1. beta-K2SO4-type barium orthosilicate, V$_{\mathrm{Si}}^{0}$: DFT-r2SCAN change of the net moment by a vacancy 0.00 μB
2. Sn$_2$Sb$_2$Se$_5$ in #164, V$_{\mathrm{Se}}^{0}$: r2SCAN+rVV10 change of the net moment by a vacancy 0.00 μB
3. orthorhombic SrSnO3 in Pnma, neutral O vacancy: DFT-r2SCAN change of the net moment by a vacancy 0.00 μB
4. Ag$_2$MgSiSe$_3$S in #8, V$_{\mathrm{S}}^{0}$: DFT-r2SCAN change of the net moment by a vacancy 0.00 μB
5. NaLaPdO$_3$ in #2, V$_{\mathrm{O}}^{0}$: DFT-r2SCAN change of the net moment by a vacancy 0.00 μB
6. Li2Zn5Si5O16 in P1, neutral O vacancy: r2SCAN+U change of the net moment by a vacancy 0.00 μB
7. distrontium iridium tetroxide (Sr$_2$IrO$_4$) in #139, V$_{\mathrm{O}}^{0}$: DFT-r2SCAN change of the net moment by a vacancy 0.92 μB
8. CsCl-type GdRh, V$_{\mathrm{Rh}}^{0}$: DFT-r2SCAN change of the net moment by a vacancy 1.22 μB
9. barium disilicate (BaSi$_2$O$_5$) in #15, V$_{\mathrm{O}}^{0}$: DFT-r2SCAN change of the net moment by a vacancy 0.00 μB
10. Zn$_4$Se$_3$S in #160, V$_{\mathrm{Se}}^{0}$: DFT-r2SCAN change of the net moment by a vacancy 0.00 μB
11. CuGa$_3$As$_2$Se$_2$ in #115, V$_{\mathrm{Se}}^{0}$: DFT-r2SCAN change of the net moment by a vacancy 0.00 μB
12. CaCe$_2$PN$_5$ in #140, V$_{\mathrm{Ca}}^{0}$: DFT-r2SCAN change of the net moment by a vacancy 0.00 μB
13. Ca$_5$MgO$_6$ in #12, V$_{\mathrm{Ca}}^{0}$: r2SCAN+rVV10 change of the net moment by a vacancy 1.74 μB
14. calcium molybdate (CaMoO$_4$) in #125, V$_{\mathrm{O}}^{0}$: DFT-r2SCAN change of the net moment by a vacancy 0.00 μB
15. SrRu$_2$O$_6$ in #162, V$_{\mathrm{O}}^{0}$: DFT-r2SCAN change of the net moment by a vacancy 0.00 μB
16. monoclinic InGaO$_3$ in #12, V$_{\mathrm{O}}^{0}$: r2SCAN+rVV10 change of the net moment by a vacancy 0.00 μB
17. SrPbGeO4 in P212121, neutral O vacancy: DFT-r2SCAN change of the net moment by a vacancy 0.00 μB
18. LiAg$_3$Pt$_2$O$_6$ in #12, V$_{\mathrm{O}}^{0}$: DFT-HSE06 change of the net moment by a vacancy 0.00 μB
19. wolframite-type scandium tantalate, V$_{\mathrm{Ta}}^{0}$: DFT-r2SCAN change of the net moment by a vacancy 1 μB
20. Cu2ZnSiSeS3 in Cm, neutral Cu vacancy: DFT-r2SCAN change of the net moment by a vacancy 0.00 μB
21. C14 ZrFe2 in P63/mmc, neutral Fe vacancy: DFT-r2SCAN change of the net moment by a vacancy -2.56 μB
22. La3Ru2Sn3 in C2/m, neutral Sn vacancy: DFT-r2SCAN change of the net moment by a vacancy 0.00 μB
23. double perovskite Sr$_2$ErMoO$_6$, V$_{\mathrm{O}}^{0}$: DFT-r2SCAN (remark: 4f moments left out) change of the net moment by a vacancy 2 μB
24. clinoenstatite-type magnesium metagermanate, V$_{\mathrm{O}}^{0}$: DFT-r2SCAN change of the net moment by a vacancy 0.00 μB